| compound | case | functional | remark | quadrupole coupling C_Q of ¹⁷O [MHz] | field-gradient asymmetry η |
|---|---|---|---|---|---|
| low-density a-InGaZnO4 model with ρ = 4.75 g·cm⁻³ | O atom (bonded to 2 In and 1 Zn; 3.94 Å from the defect) at interstitial H (charge -1; as H on metal; nearest metals Ga at 1.7 Å, Zn at 1.7 Å, Zn at 3.4 Å, In at 3.6 Å and Zn at 3.6 Å) | r²SCAN | such values missed their lab check; a learned potential made the glass; usually not the lowest form at this charge | 4.73 | 0.52 |